crystal & space group & case & functional & remark & mean Fermi velocity [×10⁵ m/s] \\
\hline
Lu$_{2}$Au & Pnma & r2SCAN structure, axes b < a < c & HSE06 & - & 4.20 \\
LuPt & Pnma & r2SCAN structure, axes b < c < a & HSE06 & - & 6.38 \\
TlCu$_{6}$S$_{4}$ & I4/mmm & r2SCAN structure & PBEsol & - & 2.61 \\
AlB2-type TiB2 & P6/mmm & r2SCAN structure & LAK & - & 6.71 \\
TiCu4 & Pnma & r2SCAN structure, axes b < a < c & LAK & - & 3.68 \\
LiCaGe$_{2}$ & Pnma & r2SCAN structure, axes b < a < c & r2SCAN with spin–orbit coupling & - & 4.58 \\
L21 Rh$_{2}$CuSn & - & r2SCAN structure & r2SCAN & - & 7.14 \\
SrCd$_{2}$Ge$_{2}$ & I4/mmm & r2SCAN structure & PBEsol & - & 6.61 \\
V$_{3}$GeC & Cmcm & r2SCAN structure, axes a < c < b & PBEsol & - & 2.80 \\
Hf$_{3}$Ni$_{2}$Si$_{3}$ & Cmcm & r2SCAN structure, axes a < b < c & r2SCAN with spin–orbit coupling & - & 4.06 \\
AuBe & P213 & r2SCAN structure & r2SCAN with spin–orbit coupling & - & 7.29 \\
HfIrGe & Pnma & r2SCAN structure, axes b < a < c & r2SCAN & - & 3.07 \\
hexagonal PtPb & - & r2SCAN structure & LAK & - & 9.70 \\
IrSb & P63/mmc & r2SCAN structure & PBEsol & the lattice has imaginary phonons at 295 K in one or more functionals & 8.35 \\
Y$_{2}$Ni$_{2}$In & P4/mbm & r2SCAN structure & LAK & - & 4.44 \\
β-LiPb & Pm-3m & r2SCAN structure & HSE06 & the lattice has imaginary phonons at 295 K in one or more functionals & 16.5 \\
Hf$_{2}$Pd & Fd$\bar{3}$m & r2SCAN structure & r2SCAN & it has a gap, or nearly one, in some functional, so may be no metal & 1.67 \\
ZrNiP$_{2}$ & P4/nmm & r2SCAN structure & r2SCAN & - & 6.24 \\
W$_{2}$NiP$_{3}$ & C2/m & r2SCAN structure, axes b < c < a & HSE06 & - & 4.42 \\
ZrVP & Pnma & r2SCAN structure, axes b < a < c & LAK & - & 3.51 \\
alpha-Ta2C & P-3m1 & r2SCAN structure & HSE06 & - & 7.77 \\
HfReSi & P$\bar{6}$2m & r2SCAN structure & HSE06 & - & 4.76 \\
LaRhIn5 & P4/mmm & r2SCAN structure & HSE06 & - & 9.81 \\
LiLaBi2 & P4/nmm & r2SCAN structure & LAK & without dispersion, so weakly bound layers or chains may lie too far apart & 9.46 \\